Ni2Au in Fd-3m; r2SCAN; sizes of spin moments (with spin-orbit coupling, Ni): 0.49 μB; net spin moment (with spin-orbit coupling): 0.90 μB per formula unit
HgIn2NpI6 (mercury indium neptunium iodide) in R3, rhombohedral; r2SCAN+U; sizes of spin moments (with spin-orbit coupling, Np): 3.06 μB
ScCoSn in P4/nmm; r2SCAN; sizes of spin moments (with spin-orbit coupling, Co): 1.41 μB
intermetallic UAu2Al in Pnma, orthorhombic; r2SCAN; sizes of spin moments (with spin-orbit coupling, U): 2.37 μB
Al2Ir2Mn2TaHf in P-4m2, tetragonal; r2SCAN; sizes of spin moments (with spin-orbit coupling, Mn): 3.46 μB
Rb6PuI8 in R-3; r2SCAN+U; sizes of spin moments (with spin-orbit coupling, Pu): 5.55 μB; net spin moment (with spin-orbit coupling): 5.87 μB per formula unit
CoPtRuO6 in P-31c; r2SCAN+U; sizes of spin moments (with spin-orbit coupling, Co): 2.51 μB; sizes of spin moments (with spin-orbit coupling, Ru): 1.35 μB; sizes of spin moments (with spin-orbit coupling, O): 0.15 μB; net spin moment (with spin-orbit coupling): 0.31 μB per formula unit
Li3Hg2PtO6 (lithium mercury platinum oxide) in C2/m, monoclinic; r2SCAN; sizes of spin moments (with spin-orbit coupling, Pt): 0.16 μB
intermetallic Hf4FeBi2 in I4/mcm, tetragonal; r2SCAN; sizes of spin moments (with spin-orbit coupling, Fe): 1.66 μB; net spin moment (with spin-orbit coupling): 1.54 μB per formula unit
RbPuTiBr6 in C2/c; r2SCAN+U; sizes of spin moments (with spin-orbit coupling, Pu): 4.67 μB; sizes of spin moments (with spin-orbit coupling, Ti): 1.64 μB; net spin moment (with spin-orbit coupling): 6.86 μB per formula unit
Tl2Pb3UTe6 (thallium lead uranium telluride) in C2/m, monoclinic; r2SCAN+rVV10; sizes of spin moments (with spin-orbit coupling, U): 2.06 μB
CsPuO2 (cesium plutonium oxide) in R-3m, rhombohedral; r2SCAN; sizes of spin moments (with spin-orbit coupling, Pu): 4.20 μB; net spin moment (with spin-orbit coupling): 4.85 μB per formula unit
intermetallic MnNi2PdPt in P21/m, monoclinic; r2SCAN; sizes of spin moments (with spin-orbit coupling, Mn): 3.86 μB; sizes of spin moments (with spin-orbit coupling, Ni): 0.84 μB; sizes of spin moments (with spin-orbit coupling, Pd): 0.24 μB; sizes of spin moments (with spin-orbit coupling, Pt): 0.29 μB; net spin moment (with spin-orbit coupling): 5.98 μB per formula unit
intermetallic MgZr3Ir4 in R-3m, rhombohedral; r2SCAN; sizes of spin moments (with spin-orbit coupling, Ir): 0.31 μB; net spin moment (with spin-orbit coupling): 1.24 μB per formula unit
Sr2FeSnO6 (strontium iron tin oxide) in P4/mmm, tetragonal; r2SCAN+U; sizes of spin moments (with spin-orbit coupling, Fe): 3.55 μB; net spin moment (with spin-orbit coupling): 4.00 μB per formula unit
intermetallic V2W3Cr4 in P-3m1, trigonal; r2SCAN; sizes of spin moments (with spin-orbit coupling, V): 0.86 μB; sizes of spin moments (with spin-orbit coupling, W): 0.27 μB